Computed values

| compound | space group | method | mean electron effective mass [electron masses] |
|---|---|---|---|
| Hf3Si3N8 | C2 | r²SCAN | 0.69 |
| Ag2AsOF5 | Imm2 | HSE06 | 0.55 |